First-principles data

transition-state theory on r2SCAN+rVV10 gives (benzene)(1,3-cyclohexadiene)ruthenium adsorbed on clean Co(0001) surface (supercell area 0.84 nm², p$_{gas}$ = 10 Pa) (remark: crowded by its periodic images; the adsorbed molecule has a nearly broken bond) a log10 of the equilibrium fractional coverage by the intact molecule, ignoring reactions (250 °C) of 0.0.

HSE06 predicts that chlorine incorporated in place of oxygen in an amorphous Ga-Zn-O network (Ga-to-Zn ratio of 1 to 1) (site: O, original coordination: 2 Ga (1.83, 1.84 Å) + 1 Zn (1.98 Å), Fermi level: CBM, reference states: ½Cl$_{2}$ and ½O$_{2}$) (remark: a learned potential made the glass; not checked against measurements; one site in one model) has a formation energy (charge +1) of 3.02 eV.